{"compound": "β-Si3N4(0001) with surface group densities of 6.0 nm⁻² (OH) and 6.0 nm⁻² (NH)", "system": "reaction RuCpEt(CO)2 → Ru(C5H5)Et(CO)* + CO (RuCpEt(CO)2 = dicarbonyl(cyclopentadienyl)(ethyl)ruthenium), 1.50 nm² cell", "method": "r2SCAN+rVV10", "remark": "this method missed its lab check on barriers; the slab has a lower form", "activation barrier relative to the adsorbed state [eV]": 2.18, "transition-state energy relative to the separated reactants [eV]": 1.43}